Calculated properties

| Formula | Space group | Theory | Remark | Magnetic moment [μB per atom] |
|---|---|---|---|---|
| Cs$_2$YbCl$_4$ | I4/mmm | r2SCAN+rVV10 | - | 0.00 |
| SbNH$_3$Cl$_7$ | P1 | DFT-r2SCAN | - | 0.00 |
| SrTiTeO$_6$ | P312 | r2SCANh | - | 0.00 |
| PrOs$_4$B$_4$ | P4$_2$/n | DFT-PBE | 4f moments left out | 0.00 |
| silver oxide | I4$_1$/amd | DFT-PBE | - | 0.00 |
| ScNi$_4$Cd | F-43m | DFT-r2SCAN | - | 0.00 |
| In2Ti3TeO12 | P2 | DFT-r2SCAN | - | 0.00 |
| Bi$_2$CuO$_2$Br$_3$ | P-4 | vdW-DF3-opt2 | - | 0.00 |
| Li$_3$B$_5$O$_9$ | C2 | DFT-r2SCAN | - | 0.00 |
| NaBeSb | P6$_3$/mmc | DFT-PBE | - | 0.00 |
| rock-salt CoO | Fm-3m | r2SCANh | - | 0.00 |
| NaV2O4 | P21/m | DFT-r2SCAN | - | 0.43 |
| B4O5S | P21/m | r2SCAN+rVV10 | - | 0.00 |
| Ti$_2$Mo$_2$N$_3$ | R-3m | DFT-r2SCAN | - | 0.00 |
| chalcopyrite zinc germanium nitride | - | DFT-r2SCAN | - | 0.00 |
| CaC2-type yttrium dicarbide | - | DFT-r2SCAN | - | 0.00 |
| ScIBr$_2$ | C2/m | rev-vdW-DF2 | - | 0.00 |
| NaSbSe$_2$ | Fd-3m | r2SCAN+rVV10 | - | 0.00 |
| Ce$_3$Th$_2$O$_{10}$ | C2/m | r2SCAN+U | - | 0.00 |
| Sc$_3$Hf$_2$Si$_3$ | P6$_3$/mcm | DFT-r2SCAN | - | 0.00 |
| NaLiTl$_2$Se$_4$ | I-4 | r2SCAN+rVV10 | - | 0.00 |
| KLaPdO$_4$ | P4/nmm | DFT-r2SCAN | - | 0.00 |
| 6H-Ba$_3$FeRu$_2$O$_9$ | - | DFT-r2SCAN | - | 0.00 |
| BiNiReO$_6$ | Pna2$_1$ | r2SCAN+U | - | 0.00 |
| Gd3N2Br3 | P21/m | r2SCAN+rVV10 | - | 0.00 |
| Pb2LuOsO6 | P21/c | DFT-r2SCAN | - | 0.00 |
| Sn$_9$Si$_{16}$O$_{30}$S$_{20}$ | Cm | r2SCAN+rVV10 | - | 0.00 |
| lead(II) oxide | Pmmn | optB86b-vdW | - | 0.00 |
| Cs$_2$MnPdF$_6$ | Fm-3m | DFT-r2SCAN | - | 0.70 |
| K2MnV4O12 | P21/c | r2SCAN+U | the magnetic order is undecided | 0.26 |
| Au$_2$CdSn$_7$ | R3m | DFT-r2SCAN | - | 0.00 |
| Rb$_2$AgTaS$_4$ | Fddd | r2SCAN+rVV10 | - | 0.00 |